DFT results

reaction Ir(acac)(CO)2* → Ir(CO)2* + acac* on Al/Ir-terminated IrAl(110), acac: acetylacetonate; rev-vdW-DF2 (remark: DFT didn't follow the whole path); d(Ir–O) at the transition state for the bond being cleaved 2.10 Å; magnitude of the TS imaginary frequency with the slab atoms held fixed 102 cm^-1; q_Bader(ads) at the TS -1.31 e; ZPE correction to the forward barrier -0.03 eV
acetylacetone (enol) adsorbed on amorphous HfO2 with 6.7 F per nm², undissociated, 0.84 molecules/nm²; ωB97M-V//r2SCAN+rVV10 (remark: not checked against measurements; one small patch, and a learned potential made the glass; the surface is metastable, as it has a lower form); electronic adsorption energy ΔE_ads, exothermic negative -1.81 eV
an isolated pair of neutral P and Rh atoms, lowest electronic state found, spin-unrestricted; scalar-relativistic MP2 (remark: unlike r2SCAN's); net number of unpaired electrons at 0.7 Å 0.00; net number of unpaired electrons at 1.3 Å 0.00; net number of unpaired electrons at 2 Å 0.00
gas-phase dissociative electron attachment e⁻ + PHMe2 → PHMe⁻ + CH3; B2GP-PLYP-D3(BJ)//ωB97X-D3(BJ) (remark: not checked against measurements); thermochemical threshold Eth(0 K) 2.21 eV